First-principles data

LAK on r2SCAN geometries gives a Ga atom (bonded to 4 O; 3.66 Å from the defect) at an O vacancy (charge +2; the missing O was bonded to 3 Ga; nearest metals Ga at 2.7 Å, Ga at 2.7 Å, Ga at 3.3 Å, Zn at 3.3 Å and Ga at 3.3 Å) in amorphous Ga-Zn-O with Ga:Zn = 2:1 (remark: such values missed their lab check; a learned potential made the glass; the sign means little, as η is near 1) a ⁷¹Ga C_Q of -14.5 MHz. LAK on r2SCAN geometries gives a Ga atom (bonded to 4 O at 1.85 to 1.93 Å) in amorphous Ga-Zn-O with Ga:Zn = 5:1 (defect-free, quenched sample 3) (remark: such values missed their lab check; a learned potential made the glass) a ⁷¹Ga C_Q of 25.9 MHz. HSE06 on r2SCAN geometries predicts that a Ga atom (neighbours O at 1.86, 1.92, 1.93 and 2.15 Å; H at 1.54 Å; nearest metal Ga at 3.04 Å; 1.54 Å from the defect) at interstitial H (charge -1; as H on metal; nearest metals Ga at 1.5 Å, Ga at 2.3 Å, Ga at 2.9 Å, Ga at 3.3 Å and In at 3.4 Å) in amorphous In-Ga-O with In:Ga = 1:5 (remark: such values missed their lab check; a learned potential made the glass; usually not the lowest form at this charge) has a ⁷¹Ga C_Q of -34.6 MHz and a quadrupolar asymmetry parameter ηQ of 0.36. r²SCAN gives a Ga atom (bonded to 5 O; 3.67 Å from the defect) at interstitial H (charge -1; as a hydroxyl; nearest metals Ga at 2.3 Å, In at 2.5 Å, In at 2.5 Å, In at 2.8 Å and Ga at 3.1 Å) in amorphous In-Ga-O with In:Ga = 1:2 (remark: such values missed their lab check; a learned potential made the glass; metals trap two of the electrons, and in HSE06 such forms are almost never as stable as charge +1; includes a lasting rearrangement of the glass) a ⁷¹Ga C_Q of 10.8 MHz and a quadrupolar asymmetry parameter ηQ of 0.08. r²SCAN gives a Ga atom (bonded to 4 O; 3.51 Å from the defect) at an O vacancy holding two H (charge 0; as two H on metals; the missing O was bonded to 2 In and 1 Ga; nearest metals Ga at 1.8 Å, In at 2.1 Å, In at 2.5 Å, Ga at 3.0 Å and Zn at 3.0 Å) in a-InGaZnO (In:Ga:Zn = 2:3:1) (remark: such values missed their lab check; a learned potential made the glass; the sign means little, as η is near 1) a ⁷¹Ga C_Q of 12.7 MHz and a quadrupolar asymmetry parameter ηQ of 0.93. LAK on r2SCAN geometries gives a Ga atom (bonded to 4 O; 3.36 Å from the defect) at an O vacancy holding one H (charge +1; as H on metal; the missing O was bonded to 2 Ga and 1 Zn; nearest metals Ga at 1.8 Å, Ga at 1.8 Å, Zn at 2.6 Å, Zn at 3.2 Å and Ga at 3.4 Å) in amorphous In-Ga-Zn oxide (In:Ga:Zn = 1:3:6) (remark: such values missed their lab check; a learned potential made the glass) a ⁷¹Ga C_Q of 10.0 MHz. r2SCAN with semicore states predicts that a Ga atom (bonded to 4 O at 1.81 to 1.88 Å) (the higher in coupling of 2 such) in amorphous In-Ga-Zn oxide (In:Ga:Zn = 3:2:1) (defect-free, quenched sample 4) (remark: such values missed their lab check; a learned potential made the glass) has a ⁷¹Ga C_Q of 13.7 MHz. r²SCAN gives a Ga atom (bonded to 4 O; 2.63 Å from the defect) at interstitial H (charge -1; as H on metal; nearest metals Ga at 1.7 Å, Zn at 1.9 Å, Ga at 2.5 Å, Ga at 2.6 Å and Ga at 3.2 Å) in a-InGaZnO (In:Ga:Zn = 1:4:1) (remark: such values missed their lab check; a learned potential made the glass; usually not the lowest form at this charge) a ⁷¹Ga C_Q of 13.0 MHz and a quadrupolar asymmetry parameter ηQ of 0.09. r²SCAN predicts that a Ga atom (bonded to 5 O; 3.04 Å from the defect) at interstitial H (charge +1; as a hydroxyl; nearest metals Ga at 2.4 Å, In at 2.6 Å, In at 2.6 Å, In at 2.7 Å and In at 2.9 Å) in amorphous In-Ga-O with In:Ga = 1:1 (remark: such values missed their lab check; a learned potential made the glass) has a ⁷¹Ga C_Q of -15.1 MHz and a quadrupolar asymmetry parameter ηQ of 0.53. r2SCAN with semicore states predicts that a Ga atom (bonded to 5 O at 1.81 to 2.03 Å) in amorphous Ga-Zn-O with Ga:Zn = 1:1 (defect-free, quenched sample 3) (remark: such values missed their lab check; a learned potential made the glass) has a ⁷¹Ga C_Q of -19.6 MHz. HSE06 on r2SCAN geometries predicts that a Ga atom (bonded to 5 O; 3.65 Å from the defect) at an O vacancy (charge +2; the missing O was bonded to 2 In and 2 Zn; nearest metals Zn at 2.2 Å, In at 2.2 Å, Zn at 2.6 Å, In at 2.6 Å and Ga at 3.3 Å) in a-InGaZnO (In:Ga:Zn = 5:1:6) (remark: such values missed their lab check; a learned potential made the glass) has a ⁷¹Ga C_Q of 18.9 MHz. LAK on r2SCAN geometries predicts that a Ga atom (bonded to 4 O; 2.90 Å from the defect) at interstitial H (charge +1; as a hydroxyl; nearest metals Ga at 2.3 Å, Zn at 2.4 Å, Zn at 2.5 Å, Zn at 2.7 Å and Ga at 2.9 Å) in amorphous In-Ga-Zn oxide (In:Ga:Zn = 1:3:2) (remark: such values missed their lab check; a learned potential made the glass; includes a lasting rearrangement of the glass; the sign means little, as η is near 1) has a ⁷¹Ga C_Q of 18.3 MHz. r²SCAN gives a Ga atom (bonded to 4 O; 3.71 Å from the defect) at an O vacancy (charge +2; the missing O was bonded to 2 Ga and 2 Zn; nearest metals Ga at 2.1 Å, Zn at 2.2 Å, Zn at 2.3 Å, Ga at 2.4 Å and In at 3.4 Å) in a-InGaZnO₄ model prepared by cooling at 3 K/ps (remark: such values missed their lab check; a learned potential made the glass) a ⁷¹Ga C_Q of 18.7 MHz and a quadrupolar asymmetry parameter ηQ of 0.49. r²SCAN gives a Ga atom (bonded to 4 O; 2.90 Å from the defect) at an O vacancy holding two H (charge 0; as two H on metals; the missing O was bonded to 1 In and 2 Zn; nearest metals Zn at 2.0 Å, In at 2.0 Å, Zn at 2.3 Å, In at 3.2 Å and Ga at 3.5 Å) in a-InGaZnO (In:Ga:Zn = 3:1:2) (remark: such values missed their lab check; a learned potential made the glass) a ⁷¹Ga C_Q of 12.0 MHz and a quadrupolar asymmetry parameter ηQ of 0.20. LAK on r2SCAN geometries gives a Ga atom (bonded to 4 O; 2.90 Å from the defect) at interstitial H (charge -1; as a hydroxyl; nearest metals Ga at 2.4 Å, Ga at 2.4 Å, In at 2.8 Å, Ga at 2.9 Å and Ga at 3.0 Å) in a-InGaZnO (In:Ga:Zn = 1:2:1) (remark: such values missed their lab check; a learned potential made the glass; it may ionize in a larger cell; metals trap two of the electrons, and in HSE06 such forms are almost never as stable as charge +1; includes a lasting rearrangement of the glass) a ⁷¹Ga C_Q of 21.4 MHz. LAK on r2SCAN geometries predicts that a Ga atom (bonded to 4 O at 1.82 to 1.92 Å) in amorphous In-Ga oxide (In:Ga = 2:1) (defect-free, quenched sample 4) (remark: such values missed their lab check; a learned potential made the glass) has a ⁷¹Ga C_Q of -17.9 MHz. r2SCAN with semicore states predicts that a Ga atom (bonded to 5 O at 1.86 to 2.05 Å) in amorphous Ga-Zn-O with Ga:Zn = 1:2 (defect-free, quenched sample 5) (remark: such values missed their lab check; a learned potential made the glass) has a ⁷¹Ga C_Q of 13.4 MHz. HSE06 on r2SCAN geometries gives a Ga atom (bonded to 4 O; 2.85 Å from the defect) at interstitial H (charge -1; as H on metal; nearest metals Ga at 1.5 Å, Ga at 2.5 Å, Ga at 2.8 Å, Ga at 3.2 Å and Ga at 3.4 Å) in amorphous Ga2O3 (remark: such values missed their lab check; a learned potential made the glass; usually not the lowest form at this charge) a ⁷¹Ga C_Q of 33.3 MHz. r²SCAN predicts that a Ga atom (bonded to 4 O and 1 H; to 6 O without the defect; 1.74 Å from the defect) at an O vacancy with one H 3.6 Å away (charge -1; as H on metal; the missing O was bonded to 2 In, 1 Ga and 1 Zn; the metals nearest to the vacant site are Zn at 1.8 Å, In at 1.8 Å, Zn at 2.5 Å, In at 2.7 Å and In at 3.5 Å) in amorphous In-Ga-Zn oxide (In:Ga:Zn = 4:1:1) (remark: such values missed their lab check; a learned potential made the glass; it may ionize in a larger cell; metals trap two of the electrons, and in HSE06 such forms are almost never as stable as charge +1) has a ⁷¹Ga C_Q of -18.2 MHz and a quadrupolar asymmetry parameter ηQ of 0.25. r²SCAN gives a Ga atom (bonded to 4 O; 3.59 Å from the defect) (the higher in coupling of 2 such) at an O vacancy holding two H (charge 0; as two H on metals; the missing O was bonded to 1 In, 1 Ga and 2 Zn; nearest metals In at 2.1 Å, Zn at 2.1 Å, Zn at 2.1 Å, Ga at 2.5 Å and Zn at 3.4 Å) in a-InGaZnO (In:Ga:Zn = 1:1:2) (remark: such values missed their lab check; a learned potential made the glass) a ⁷¹Ga C_Q of 12.0 MHz and a quadrupolar asymmetry parameter ηQ of 0.47. LAK on r2SCAN geometries predicts that a Ga atom (bonded to 4 O at 1.82 to 1.92 Å) in amorphous In-Ga-O with In:Ga = 3:1 (defect-free, quenched sample 5) (remark: such values missed their lab check; a learned potential made the glass) has a ⁷¹Ga C_Q of 21.8 MHz.